Calculated properties

* ordered InSb₀.₅As₀.₅ [P4̄m2, #115], P-4m2 order with 33% unlike pairs: GGA-PBE a 4.538 Å, lattice parameter c 12.80 Å, D_calc 5.370 g/cm3, average nearest-neighbour interatomic distance 2.762 Å